{"formula": "tetragonal ordered BaZr0.5Hf0.5O3", "sg": "P4/mmm", "xc": "SevenNet-l3i5+D3(BJ) (machine-learned potential)", "remark": "without LO-TO splitting", "top zone-centre optical mode [cm-1]": 714}